Calculated properties

Q: What does DD-RSH-CAM give for Sb on Ti's site in rhombohedral BaTiO3 (R3m) (remark: this charge state isn't settled)?
A: The d_min(Sb–O), q = +1 is 1.97 angstrom, the antimony displacement from the lattice site in the +1 charge state is 0.18 angstrom, the d_min(Sb–O), q = 0 is 1.96 angstrom, the antimony displacement from the lattice site in the 0 charge state is 0.19 angstrom, the d_min(Sb–O), q = -1 is 2.02 angstrom and the antimony displacement from the lattice site in the -1 charge state is 0.19 angstrom.